When an O atom (of a hydroxyl; neighbours Zn at 2.05 Å (which has 4 O), In at 2.21 Å (6 O), Zn at 2.30 Å (5 O); H at 0.996 Å; 1.0 Å from the defect) at interstitial H (charge +1; as a hydroxyl; nearest metals Zn at 2.4 Å, In at 2.7 Å, In at 2.7 Å, Zn at 2.8 Å and In at 2.9 Å) in a-In-Zn-O (cation ratio In:Zn = 2:1) (1 eV smearing, energy calibration from the experimental ZnO peak position) is calculated with LAK with a full core hole on r2SCAN geometries (remark: not checked against measurements; a learned potential made the glass; includes a lasting rearrangement of the glass), the O K-edge absorption cross section at the 1st of 2 peaks is 1.13 Mb and the σ_peak (O K-edge, 2nd of 2 peaks) is 1.50 Mb.

We ran r2SCAN with a full core hole on an O atom (neighbours Zn at 1.96 Å (which has 4 O), Zn at 1.98 Å (4 O), In at 2.08 Å (5 O), In at 2.51 Å (6 O)) in a-InGaZnO (In:Ga:Zn = 2:1:3) (non-defective cell, melt-quench realization 2, spectrum broadened by 1 eV, photon energies calibrated using the experimental ZnO peak) (remark: not checked against measurements; a learned potential made the glass) and found that its O K-edge absorption cross section at the 1st of 3 peaks is 0.93 Mb, its σ_peak (O K-edge, 2nd of 3 peaks) is 0.88 Mb and its absolute height of the 3rd of 3 oxygen K-edge absorption peaks is 0.39 Mb.

We ran LAK with a full core hole on r2SCAN geometries on an O atom (neighbours Zn at 1.94 Å (which has 4 O), Zn at 1.97 Å (4 O), Zn at 2.07 Å (4 O), In at 2.14 Å (6 O)) in a-In-Zn-O (cation ratio In:Zn = 1:2) (non-defective cell, melt-quench realization 2, spectrum broadened by 1 eV, photon energies calibrated using the experimental ZnO peak) (remark: not checked against measurements; a learned potential made the glass) and found that its O K-edge absorption cross section at the 1st of 3 peaks is 1.24 Mb, its σ_peak (O K-edge, 2nd of 3 peaks) is 0.86 Mb and its absolute height of the 3rd of 3 oxygen K-edge absorption peaks is 0.44 Mb.

When an O atom (neighbours Ga at 1.89 Å (which has 5 O), Ga at 2.01 Å (6 O), In at 2.22 Å (5 O)) in a-InGaZnO (In:Ga:Zn = 1:4:1) (non-defective cell, melt-quench realization 2, spectrum broadened by 1 eV, photon energies calibrated using the experimental ZnO peak) is calculated with r2SCAN with half a core hole (remark: not checked against measurements; a learned potential made the glass), the O K-edge absorption cross section at the 1st of 3 peaks is 1.02 Mb, the σ_peak (O K-edge, 2nd of 3 peaks) is 0.96 Mb and the absolute height of the 3rd of 3 oxygen K-edge absorption peaks is 1.01 Mb.